First-principles data

* As⁺ + S + 2e⁻ channel of gas-phase AsS electron ionization: PBE0-D3(BJ)//ωB97X-D3(BJ) (remark: not checked against measurements; an atom's spin-orbit lowering may be too small) thermochemical threshold Eth(0 K) 13.82 eV
* bare Rh(111) slab, C atom (bonded to H and 2 C, and to Rh of the surface; C-C 1.47 to 1.50 Å, C-surface Rh 2.09 Å) of intact adsorbed Ru(EtCp)2, 1.01 nm⁻² coverage: r2SCAN+rVV10 (remark: partly dissociated, with a bond stretched by over 18%) d(C–H) 1.09 Å, height above the topmost non-hydrogen atom of the adsorbate-free surface 2.1 Å
* Pca21-phase ZrO2 doped with 3.12% Al and 3.12% Ga (cation-site basis) and containing 1.56% compensating O vacancies (O-site basis), stress-free, single Zr30AlGaO63 special quasirandom structure, lowest-barrier path found without constraints for polarization reversal in 32 formula units: DFT (r2SCAN) (remark: not checked against measurements) barrier height for polarization switching 23.0 meV per formula unit
* the reaction Ru(PhEt)(chd)* → Ru(cyclo[CH2CHCHCHCHCH])(PhEt)* + H* on Ru(0001) precovered with 7.5 NH per nm², 1.59 nm² cell, PhEt: ethylbenzene, chd: 1,3-cyclohexadiene: harmonic transition-state theory on RPBE//rev-vdW-DF2 (remark: any barrier to entering the layer is left out; may be too fast, as any rise to the separated fragments isn't counted) log10 of the reactive uptake coefficient at 300 °C, excluding site blocking by the layer -20.0
* reaction of adsorbed MoCl4 with adsorbed AlH2 to form adsorbed AlH2Cl and MoCl3 on Mo(110): optB88-vdW//rev-vdW-DF2 (remark: the same calculation in rev-vdW-DF2 missed its lab check; only an estimate, as no saddle converged) activation barrier from reactants adsorbed at infinite separation 0.77 eV
* gas-phase silyl group transfer between AlH(CH3)2 and Si2H6 producing AlH(SiH3)(CH3) and SiH3CH3: PW6B95-D3(BJ)//ωB97X-D3(BJ) (remark: not checked against measurements) activation enthalpy at 298 K relative to the separated reactants on the singlet surface 112.5 kJ mol⁻¹
* low quartz (SiO2), substitutional C on the O site adjacent to the H interstitial (C_O–H_i), charge 0, C1 symmetry, local vibrational mode: the 2nd highest of 2, a bend or wag of H across its bond to C, in a phonon gap: HSE06 at r2SCAN's lattice (remark: its lab check passed, but had no case like this) ν_harm 924 1/cm
* Ti–O bond cleavage in Ti(OH)2F-OTi(OH)3 (a cluster model of TiO2) by HF in aqueous solution, plus 3 explicit H2O, etchant conc. 1 M, route beginning with attachment of the incoming group to the metal: ωB97M-V/C-PCM//B3LYP-D4 (remark: this method missed its lab check; includes the metal's uptake of water; the metal may hold too few waters; forms with a further bridge, which can be much lower, were left out) G(reactant complex) − G(separated reactants) at 25 °C 2.5 kJ mol⁻¹, G_rel of the Ti–F bond-forming, H-transfer transition state TS1 (25 °C, zero at separated reactants) 8.9 kJ mol⁻¹, Gibbs free energy at 25 °C of intermediate Int1 (after the metal binds a new ligand other than water, before bond cleavage) referenced to the infinitely separated reactants -35.0 kJ mol⁻¹, ΔG(separated reactants → TS2) at 25 °C (H transfer) 0.2 kJ mol⁻¹, relative Gibbs energy ΔG of INT2 (bond uncleaved, incoming non-water group bound to the metal, 25 °C, separated reactants as zero) -7.7 kJ mol⁻¹, Gibbs free energy of TS3 (Ti-O bond cleavage) relative to the separated reactants at 25 °C 8.1 kJ mol⁻¹
* N adatom overlayer on Ir(211), surface cell area 1.09 nm²: optB88-vdW//rev-vdW-DF2 E_f per adsorbate at 0.9 nm⁻² (average, referenced to N2(g)) -0.60 eV, E_f per adsorbate at 3.7 nm⁻² (average, referenced to N2(g)) -0.35 eV, E_f per adsorbate at 5.5 nm⁻² (average, referenced to N2(g)) -0.16 eV, E_f per adsorbate at 7.3 nm⁻² (average, referenced to N2(g)) 0.01 eV, E_f per adsorbate at 9.1 nm⁻² (average, referenced to N2(g)) 0.14 eV
* rhombohedral Li1 Nb1 O3 [R3c], LiNbO3-type phase, uniaxially strained normal to (0001), no Poisson relaxation: RPBE (remark: not checked against measurements; in r2SCAN an instability sets in before the peak) ideal strength under uniaxial strain (first maximum of the true stress) 16.7 GPa, engineering tensile strain at peak stress 13.5 %
* amorphous AlF3, reaction AlCl2* + F* + SiCl4(g) → AlCl3* + SiFCl3(g) at a top Al atom (originally bonded to 5 F), 1.39 nm² cell: ωB97M-V//r2SCAN+rVV10 (remark: not checked against measurements; a state may be metastable; one site of one small amorphous model) reaction energy of the ligand's uptake 0.34 eV
* oxygen vacancy (V_O) close to the interface between amorphous HfO2 and amorphous InGaZnO4, 6.3 Å into the amorphous InGaZnO4 from interface 1, total charge +1, reaction: H in the O vacancy → the vacancy + H on a nearby anion: DFT (r2SCAN) (remark: one path at one site in one model; not checked against measurements) activation energy of the forward reaction 1.35 eV, reverse energy barrier 1.56 eV, reaction energy ΔEr (EFS − EIS) -0.21 eV
* H loss from AlH(N(CH3)2)* to form Al(N(CH3)2)* + H* on Al3Sc(111) (Al/Sc-terminated): rev-vdW-DF2 (remark: this method puts whole depositions too far uphill) reaction energy with each species adsorbed separately 0.10 eV
* polar orthorhombic (Pca21) ZrO2 with Sr on 6.25% of the cation sites and compensating vacancies on 3.12% of the O sites, (111)-oriented film, ε = -2% (biaxial), one Zr30Sr2O62 special quasirandom structure, monodomain, x1 along the long cell axis, x3 along P referenced to fluorite: DFT (LDA) (remark: not checked against measurements; the polar phase is strongly distorted) elastic constant C44 76 GPa, elastic constant C55 71 GPa, elastic constant C66 85 GPa
* gas-phase dissociation SiH(OMe)3 → Si(OMe)3 + H: PBE0-D3(BJ)//ωB97X-D3(BJ) (remark: not checked against measurements) bond dissociation energy at 0 K 3.91 eV
* the gas-phase dissociation MeCN → CN + CH3, parent molecule: acetonitrile: CCSD(T)//ωB97X-D3(BJ) (remark: not checked against measurements) bond dissociation energy at 0 K 5.20 eV
* bare W(110) versus amorphous Si3N4 with 4.3 NH2 and 4.3 NH per nm², initial uptake of dicarbonyl(methylcyclopentadienyl)(nitrosyl)molybdenum after the inhibitor acetylacetone (enol) (100 Pa; a full layer wherever it stays), 10 Pa precursor partial pressure: transition-state theory on optB88-vdW//r2SCAN+rVV10 (no better than guessing on published processes) (remark: r2SCAN+rVV10 missed its lab check on sticking probabilities; first steps on ideal surfaces, not a film's selectivity; one patch of a glass that a learned potential made; the slab has a lower form; this approach missed its lab check on selectivity; uptake on W(110) is rough) log10 of the ratio of the uptake rate on W(110) to that on Si3N4 at 150 °C 3.7, log10 of the ratio of the uptake rate on W(110) to that on Si3N4 at 250 °C 2.4, log10 of the ratio of the uptake rate on W(110) to that on Si3N4 at 350 °C 1.3
* diamond cubic Si [Fd-3m], B migration by the vacancy mechanism, path: the lowest for long-range travel, on Si's site, paired with a vacancy of Si, charge 0: DFT-PBEsol (remark: a rival form or path lies close; the same calculation in r2SCAN missed its lab check) migration volume (positive if pressure raises the barrier) -13.1 Å³, biaxial strain sensitivity of the activation energy for migration, (001) plane, tension positive, signed minimum over orientations 89 meV/%, strain derivative of the migration barrier for biaxial strain in the (001) plane (tensile positive), maximum over orientations 99 meV/%, smallest signed change in migration barrier per unit tensile strain over all orientations, uniaxial stress along [110] -51 meV/%, maximum strain derivative of the migration barrier over orientations, uniaxial stress along [110] (tensile strain positive) 134 meV/%
* *CH3C(CH)CH2 → *CH3C(CH)CH + *H on the Al/Ni-terminated NiAl(110) facet: optB88-vdW//rev-vdW-DF2 (remark: not checked against measurements) reaction energy with each species adsorbed separately 0.07 eV
* gaseous Hf(NEtMe), name: (ethylmethylamido)hafnium: ωB97M-V//ωB97X-D3(BJ) spin degeneracy of the electronic ground state 2
* hydroxylated monoclinic ZrO2(-111), with 4.5 bridging OH per nm², tetrakis(dimethylamido)hafnium adsorbed on a full inhibitor layer of aniline (bound by aniline + OH* → C6H6N* + H2O; 2.3 per nm²), less one molecule per cell,, 1.33 nm² cell: HSE06-D3(BJ)//r2SCAN+rVV10 (remark: not checked against measurements) molecular E_ads, negative for exothermic adsorption -1.36 eV
* PtAl2 [Fm-3m], interstitial Al: DFT (r2SCAN) (remark: not checked against measurements) migration volume 2.6 Å³, ν0 (Vineyard) 15 THz, magnitude of the imaginary frequency at the saddle point 2.3 THz
* gas-phase dissociative ionization e⁻ + PHEt → PH⁺ + C2H5 + 2 e⁻: ωB97M-V//ωB97X-D3(BJ) (remark: not checked against measurements) thermochemical threshold Eth(0 K) 12.76 eV
* gaseous MoO2F⁻, singlet, anion of: fluorodioxomolybdenum: ωB97X-D3(BJ) Hirshfeld charge q(Mo) 0.39 e, charge on each oxygen atom by Hirshfeld partitioning -0.51 e, Hirshfeld charge q(F) -0.36 e
* In-Ga-Zn oxide (amorphous, 3:1:1 metal atomic ratio), O atom (bonded to 4 In at 2.02 to 2.54 Å), quenched structure 3, no defects: LAK on r2SCAN geometries (remark: such values missed their lab check; a learned potential made the glass) nuclear quadrupole coupling constant C_Q of ¹⁷O 3.56 MHz
* the gas-phase dissociative ionization e⁻ + C6F14 → n-C4F9 + C2F5⁺ + 2 e⁻, parent molecule: perfluorohexane: r2SCAN-D4//ωB97X-D3(BJ) thermochemical threshold Eth(0 K) 12.62 eV
* zinc blende GaN co-doped with 25% Mg and 25% Zr on the cation sites, zero external stress, random alloy modelled by one Ga24Mg12Zr12N48 SQS: HSE06 on r2SCAN+rVV10 geometries (remark: this method missed its lab check) theoretical E_gap (counting any defect levels) 2.6 eV
* 6-layer stack of BN in Ab Bc Ca Ab Bc Ca stacking, atomic planes listed from the bottom, A/B/C for anions and a/b/c for cations: DFT (LDA) (remark: not checked against measurements) theoretical E_gap 3.6 eV
* aqueous reaction CH3C(O)OOH + H16OSi10 (SMILES O[SiH]1[SiH]2[SiH2][SiH]3[SiH2][SiH]([SiH2]2)[SiH2][SiH]1[SiH2]3) → CH3COOH + H16O2Si10 (SMILES O[Si]1(O)[SiH]2[SiH2][SiH]3[SiH2][SiH]([SiH2]2)[SiH2][SiH]1[SiH2]3), undissociated solutes at 1 mol L⁻¹ in pure water, no explicit solvent molecules: DLPNO-CCSD(T)/CBS//B3LYP-D4 plus ωB97M-V/SMD solvation (remark: checked against only a few measurements) Gibbs free energy of reaction at 25 °C -442.5 kJ mol⁻¹
* gas-phase oxidative addition Rh(C2H4)Cp + NH3 → RhH(C2H4)(NH2)Cp: transition-state theory with Eckart tunneling on PW6B95-D3(BJ)//ωB97X-D3(BJ) (remark: the same calculation in ωB97M-V missed its lab check on rates; may be far slower at low pressure) log₁₀[k∞(100 °C)/(cm³ molec⁻¹ s⁻¹)] -19.0, log₁₀[k∞(200 °C)/(cm³ molec⁻¹ s⁻¹)] -17.9, log₁₀[k∞(300 °C)/(cm³ molec⁻¹ s⁻¹)] -17.1, log₁₀[k∞(400 °C)/(cm³ molec⁻¹ s⁻¹)] -16.5
* product complex of the vapor-phase ligand redistribution Ga(CH3)3 + Al(C2H5)3 → Ga(C2H5)(CH3)2 + Al(C2H5)2(CH3), singlet spin state: ωB97M-V//ωB97X-D3(BJ) (remark: not checked against measurements) ΔH(298 K) relative to separated reactants -66.6 kJ mol⁻¹
* overall reaction IrF6(g) + 4 Al(CH3)3(g) = IrAl(s) + 3 Al(CH3)F2(g) + 9 CH3(g): rev-vdW-DF2 (remark: this method missed its lab check, putting depositions too far uphill) electronic reaction energy ΔEr 0.09 eV, ΔrG at 200 °C, pi = 1 bar for every gas -5.32 eV, ΔrG at 300 °C, pi = 1 bar for every gas -6.29 eV, ΔrG at 400 °C, pi = 1 bar for every gas -7.24 eV